First-principles data

crystal  system  theory  remark  result
LaF3 (0001)  ligand transfer F* + AlH(CH3)2 → H* + AlF(CH3)2, which hands H to a top La atom (originally bonded to 9 F), 1.33 nm² cell  ωB97M-V//r2SCAN+rVV10  not checked against measurements  E_ads before reaction (negative = bound) -1.77 eV
Si(100)-(2×1):H (one H per dimer atom)  reaction Si-H* + SiH3(NiPr2) → Si-NiPr2* + SiH4 (ligand's swap with surface hydrogen), 1.18 nm² cell  HSE06-D3(BJ)//r2SCAN+rVV10  not checked against measurements  adsorption energy E_ads of the reactant (negative = exothermic) -0.58 eV; reaction energy with reactants and products at infinite separation 0.31 eV; overall reaction energy at the most favourable site found (isolated reactants → isolated products) -0.39 eV; relative energy of the adsorbed product state before desorption (separated reactants = 0) 0.03 eV; energy of desorption of the volatile reaction product 0.28 eV
OH-terminated amorphous HfO2 (6.7 OH nm⁻²)  reaction O-H* + Si2Cl6 → O-Si(SiCl3)Cl2* + HCl (first ligand exchange; SiCl3 = trichlorosilyl), 1.19 nm² cell  HSE06-D3(BJ)//r2SCAN+rVV10  not checked against measurements; one patch of a glass that a learned potential made  adsorption energy E_ads of the reactant (negative = exothermic) -1.94 eV; overall reaction energy at the most favourable site found (isolated reactants → isolated products) -1.28 eV
hydroxylated α-Al2O3(0001) slab carrying 15.3 bridging OH groups per square nanometre  reaction O-H* + Y(MeCp)3 → O-Y(MeCp)2* + MeCpH (first ligand exchange), 1.37 nm² cell  RPBE//r2SCAN+rVV10  not checked against measurements; a ligand has slipped in that state  adsorption energy E_ads of the reactant (negative = exothermic) 1.53 eV
α-cristobalite SiO2(101) with 4.9 F per nm²  etch step (*O)2SiF2 + Cl2(g) → (*O)SiClF2 + *OCl (Cl2 breaking the Si-O back bond; once the site has reacted with 1 HF), 1.63 nm² cell  RPBE//r2SCAN+rVV10  not checked against measurements  adsorption energy E_ads before reaction (negative = exothermic) 0.17 eV; product energy relative to the separated reactants 1.63 eV; reaction energy E_rxn of product formation at the best site located, referenced to infinitely separated reactants 1.52 eV
fluorinated wurtzite ZnO(0001) with 5.6 bridging F per nm²  etch step *ZnF2 + HF(g) → *ZnF2-F + H (on 1 O), where F is shared with Zn and Zn (HF splitting its H-F bond), 1.08 nm² cell  r2SCAN+rVV10  not checked against measurements; the polar slab has an unscreened field  adsorption energy E_ads before reaction (negative = exothermic) -1.02 eV; product energy relative to the separated reactants -1.02 eV
(2×1)-reconstructed Ge(100) surface with one SH/H pair on every dimer and all SH on the same side of the row  etch step (*Ge)2(*GeH)Ge(SH) + HCl(g) → (*Ge)2(*GeH)GeCl + H2S(g) (HCl replacing SH), at the Ge that starts bonded to S at 2.27, Ge at 2.45, Ge at 2.46 and Ge at 2.51 Å, whose 2.27 Å bond breaks, 1.28 nm² cell  r2SCAN+rVV10  not checked against measurements  adsorption energy E_ads before reaction (negative = exothermic) -0.39 eV; ΔE_rxn with reactants and products at infinite separation -0.19 eV; relative energy of the adsorbed product state (separated reactants = 0) -0.39 eV; E_des of the gaseous product 0.20 eV
Si0.5Ge0.5(100)-(2×1) with one Cl per dimer atom  etch step Cl2(g) → Cl (held as an anion, near the surface but with no covalent bond to it) + Cl (on its neighbour Si and a further Ge), with the surface's Si-Ge parted (the first reaction of Cl2 near the Si-Si back bond of (*Ge)(*Si)SiCl2; once the site has reacted with 1 Cl2), 1.22 nm² cell  rev-vdW-DF2//r2SCAN+rVV10  not checked against measurements; includes the strain of a crowded layer; one random arrangement of the alloy  E_ads before reaction (negative = bound) -0.19 eV; reaction energy relative to the separated reactants 0.21 eV
single-layer MoS2 with 1 of every 16 top-layer S atoms removed  etch step PF3(g) → F (on 2 Mo) + PF2 (near the surface, with no covalent bond to it) (PF3 breaking its P-F bond), 1.40 nm² cell  HSE06-D3(BJ)//r2SCAN+rVV10  not checked against measurements  adsorption energy E_ads before reaction (negative = exothermic) -0.33 eV; product energy relative to the separated reactants 0.91 eV
clean GaP(110) surface  etch step *PH + HCl(g) → Cl (on 1 Ga) + *PH-H (HCl splitting its H-Cl bond; once the site has reacted with 1 HCl), 1.25 nm² cell  RPBE//r2SCAN+rVV10  not checked against measurements  E_ads before reaction (negative = bound) -0.25 eV; reaction energy relative to the separated reactants -0.01 eV
amorphous InGaZnO4 surface with an OH density of 6.9 nm⁻²  reaction O-WCl4* + H2O → O-WCl3(OH)* + HCl (co-reactant's ligand exchange; following O-H* + WCl5 → O-WCl4* + HCl; the grafted W is bonded to one O and one OH of the surface), 1.16 nm² cell  RPBE//r2SCAN+rVV10  not checked against measurements; one patch of a glass that a learned potential made; the reference surface relaxed to a lower form; the starting fragment isn't quite the equation's  E_ads before reaction (negative = bound) -0.29 eV
β-Si3N4(0001) with 6.0 NH2 and 6.0 NH per nm²  reaction N-H* + SiH3(NsBu2) → N-SiH3* + HNsBu2 (first ligand exchange; NsBu2 = di-sec-butylamido), 1.50 nm² cell  HSE06-D3(BJ)//r2SCAN+rVV10  not checked against measurements  adsorption energy E_ads of the reactant (negative = exothermic) -0.69 eV; reaction energy with reactants and products at infinite separation -0.51 eV; relative energy of the adsorbed product state before desorption (separated reactants = 0) -0.76 eV; energy of desorption of the volatile reaction product 0.25 eV
clean TiO2(110) surface of rutile  reaction H2 → H* + H* (dissociative adsorption), 1.15 nm² cell  RPBE//r2SCAN+rVV10  not checked against measurements; sensitive to the slab's thickness  E_ads before reaction (negative = bound) 0.07 eV
H-saturated diamond(100)-(2×1) dimer rows, one H per dimer atom  etch step Cl2(g) → 2 Cl (near the surface, with no covalent bond to it), with none of the surface's bonds parted (the first reaction of Cl2 near the C-C dimer bond of (*C)2(*CH)CH), 1.01 nm² cell  r2SCAN+rVV10  not checked against measurements  E_ads before reaction (negative = bound) -0.20 eV
fluorinated In2O3(111) surface of the bixbyite phase at a F coverage of 3.4 nm⁻²  ligand transfer F* + Al(CH3)3 → CH3* + AlF(CH3)2, which hands CH3 to a top In atom (originally bonded to 3 O and 3 F), 1.78 nm² cell  rev-vdW-DF2//r2SCAN+rVV10  not checked against measurements; the reagent may bind far more strongly at the surface's O  E_ads before reaction (negative = bound) -1.34 eV
AlN(10-10), otherwise clean  reaction N2H4(g) + H* → N2H3* + H2(g) (exchange with a surface group; the molecule's H atom bonds to the surface group's H atom, and the rest of the molecule stays on the surface) at a surface Al atom, 1.23 nm² cell  HSE06-D3(BJ)//r2SCAN+rVV10  not checked against measurements  adsorption energy E_ads of the reactant (negative = exothermic) -2.77 eV; reaction energy with reactants and products at infinite separation -0.85 eV; relative energy of the adsorbed product state before desorption (separated reactants = 0) -1.16 eV; energy of desorption of the volatile reaction product 0.32 eV
ScF3(100) surface at a six-coordinate site  ligand transfer F* + Hacac → acac* + HF, which hands acac to a top Sc atom (originally bonded to 6 F), 1.62 nm² cell  r2SCAN+rVV10  not checked against measurements  E_ads before reaction (negative = bound) -1.89 eV; ΔE (separated reactants → separated products) -0.86 eV; reaction energy with products still adsorbed, relative to the separated reactants -1.26 eV; energy to desorb the gaseous product 0.40 eV
bare Rh(111)  reaction BH3 → BH2* + H* (dissociative adsorption), 0.99 nm² cell  r2SCAN+rVV10  not checked against measurements; r2SCAN+rVV10's magnetism here may be an artefact  E_ads before reaction (negative = bound) -2.97 eV
ZnF2 (110)  ligand transfer F* + SiCl(CH3)3 → Cl* + SiF(CH3)3, which hands Cl to a top Zn atom (originally bonded to 5 F), 1.65 nm² cell  ωB97M-V//r2SCAN+rVV10  not checked against measurements  E_ads before reaction (negative = bound) -1.05 eV; ΔE (separated reactants → separated products) -0.49 eV; reaction energy with products still adsorbed, relative to the separated reactants -1.20 eV; energy to desorb the gaseous product 0.70 eV; energy of reaction from isolated reactants to desorbed products, with the surface in its most stable structure found -0.67 eV
hydroxylated hexagonal La2O3(0001), with 10.0 OH per nm²  reaction O-Zr(NMe2)3* + H2O → O-Zr(NMe2)2(OH)* + HNMe2 (co-reactant's ligand exchange; following O-H* + Zr(NMe2)4 → O-Zr(NMe2)3* + HNMe2; the grafted Zr is bonded to one O and two OH of the surface), 1.20 nm² cell  rev-vdW-DF2//r2SCAN+rVV10  not checked against measurements  E_ads before reaction (negative = bound) -0.81 eV; energy of the separated products relative to the separated reactants -0.66 eV; energy change from separated reactants to products still adsorbed on the surface -0.72 eV; desorption energy of the volatile product 0.05 eV
hydroxylated β-Ga2O3(010), with 5.8 terminal OH and 5.8 bridging OH per nm²  reaction OH* + tBuOH → OtBu* + H2O (surface group's replacement), 1.37 nm² cell  RPBE//r2SCAN+rVV10  not checked against measurements  E_ads before reaction (negative = bound) 0.27 eV; energy of the separated products relative to the separated reactants 0.54 eV; reaction energy from separated reactants to separated products, best site found 0.46 eV; energy change from separated reactants to products still adsorbed on the surface 0.36 eV; desorption energy of the volatile product 0.17 eV
clean GaAs(111)A-2×2  reaction Si2H6(g) → SiH3* + SiH3* (dissociative adsorption; SiH3 goes to the Ga atom and SiH3 to the As atom) at two bonded surface atoms (bare Ga and bare As), 1.66 nm² cell  ωB97M-V//r2SCAN+rVV10  not checked against measurements  E_ads before reaction (negative = bound) -0.48 eV; reaction energy from separated reactants to product -0.39 eV
clean GaN(10-10) surface  etch step *GaCl + Cl2(g) → *GaCl-Cl + Cl (on 1 N), where Cl is shared with Ga (Cl2 splitting its Cl-Cl bond; once the site has reacted with 1 Cl2), 0.99 nm² cell  r2SCAN+rVV10  not checked against measurements  E_ads before reaction (negative = bound) -0.82 eV
InAs(110) clean surface  reaction H2 → H* + H* (dissociative adsorption), 1.57 nm² cell  HSE06-D3(BJ)//r2SCAN+rVV10  not checked against measurements  E_ads before reaction (negative = bound) -0.11 eV; reaction energy from separated reactants to product 0.37 eV; E_rxn at the most stable site found (product vs. separated reactants) 0.01 eV
clean bixbyite Sc2O3(111)  ligand transfer O* + Hacac → O-H* + acac*, which hands acac to a top Sc atom (originally bonded to 5 O), 1.67 nm² cell  rev-vdW-DF2//r2SCAN+rVV10  not checked against measurements  E_ads before reaction (negative = bound) -1.30 eV; reaction energy relative to the separated reactants -1.85 eV; reaction energy from the separated reactants to the product, in the surface's lowest form found -2.20 eV
clean Ge(001)-2×1  reaction SiH3CH3(g) → SiH2CH3* + H* (dissociative adsorption; SiH2CH3 goes to the P atom and H to the Ge atom) at the two atoms of one dimer (bare Ge and bare P), 2.56 nm² cell  RPBE//r2SCAN+rVV10  not checked against measurements  E_ads before reaction (negative = bound) 0.02 eV; reaction energy from separated reactants to product -0.77 eV
LiF (100)  ligand transfer F* + SiF2Cl2 → Cl* + SiF3Cl, which hands Cl to a top Li atom (originally bonded to 5 F), 1.18 nm² cell  HSE06-D3(BJ)//r2SCAN+rVV10  not checked against measurements  E_ads before reaction (negative = bound) -0.55 eV; ΔE (separated reactants → separated products) -0.38 eV; reaction energy with products still adsorbed, relative to the separated reactants -0.76 eV; energy to desorb the gaseous product 0.38 eV
4H-SiC(0001) slab whose top-layer Si atoms are each capped with a single H  etch step (*C)3Si• + IF5(g) → (*C)3SiF + IF4(g) (the dangling bond taking F from IF5), 0.98 nm² cell  r2SCAN+rVV10  not checked against measurements; on the hexagonally stacked one of this polytype's two terraces  adsorption energy E_ads before reaction (negative = exothermic) -0.21 eV; ΔE_rxn with reactants and products at infinite separation -2.52 eV; relative energy of the adsorbed product state (separated reactants = 0) -2.85 eV; E_des of the gaseous product 0.32 eV
amorphous Si2N2O with 1.7 NH2, 3.4 OH and 3.4 NH per nm²  etch step (*N)(*O)2SiF + HF(g) → (*N)(*O)SiF2 + *OH (HF breaking the Si-O back bond, with a neighbouring group of the surface as the proton's relay), at the Si that starts bonded to F at 1.59, O at 1.62, O at 1.62 and N at 1.70 Å, whose 1.62 Å bond breaks, 1.18 nm² cell  RPBE//r2SCAN+rVV10  not checked against measurements; one patch of a glass that a learned potential made; one site of one small amorphous model; the surface is metastable, as it has a lower form  adsorption energy E_ads before reaction (negative = exothermic) -0.48 eV; reaction energy E_rxn of product formation at the best site located, referenced to infinitely separated reactants -0.04 eV
amorphous ZrF4  ligand transfer F* + TiCl4 → Cl* + TiFCl3, which hands Cl to a top Zr atom (originally bonded to 6 F), 1.39 nm² cell  rev-vdW-DF2//r2SCAN+rVV10  not checked against measurements; one site of one small amorphous model  E_ads before reaction (negative = bound) -0.32 eV; ΔE (separated reactants → separated products) 0.07 eV; reaction energy with products still adsorbed, relative to the separated reactants -0.30 eV; energy to desorb the gaseous product 0.37 eV
(001)-(2×1) surface of Ge0.875Sn0.125 strained to germanium (−1.9%), hydrogen-terminated away from the reaction site  reaction SiH2Cl2(g) → SiH2Cl* + Cl* (dissociative adsorption) at the two atoms of one dimer (bare Ge and bare Ge), 2.56 nm² cell  HSE06-D3(BJ)//r2SCAN+rVV10  not checked against measurements; one random arrangement of the alloy  E_ads before reaction (negative = bound) -0.61 eV; reaction energy from separated reactants to product -1.75 eV
clean ZnS(110) in the B3 (zinc-blende) structure  etch step SF4(g) → F (on 1 Zn) + SF3 (on 1 S and 1 Zn) (SF4 breaking its S-F bond), 1.22 nm² cell  ωB97M-V//r2SCAN+rVV10  not checked against measurements  E_ads before reaction (negative = bound) -0.60 eV; reaction energy relative to the separated reactants 0.02 eV